Calculated properties

Formula	Symmetry	Functional	Result
Fe9GaGe2	#123	r²SCAN	net magnetization 1.89 μB/atom
Nb3Se8Br4	#2	r2SCAN+rVV10	mass per unit volume 5.14 g/cm³; formation energy with respect to competing phases 27 meV atom⁻¹; atomisation energy per atom 3.98 eV per atom
Ge3Se4	#12	r²SCAN	heat of formation -0.14 eV per atom
WO2	Pna21	r2SCAN+U	calculated smallest valence-to-conduction band separation at the same k-point 1.16 eV; calculated Eg (with SOC) 1.13 eV
CdAl2GeAs4	#121	r2SCAN+rVV10	shear modulus μ 38 GPa; Young's modulus E 96 GPa
CsNdTe2	#227	vdW-DF-cx	heat of formation -1.37 eV per atom
(10-14) Gd2V2O2Se3 surface	#156	r²SCAN	surface formation energy 1.00 J/m²
NiTi2Te4	#13	r²SCAN	mass per unit volume 6.74 g/cm³; formation energy with respect to competing phases 95 meV atom⁻¹; atomisation energy per atom 3.94 eV per atom; DOS at the Fermi level 0.43 per eV per atom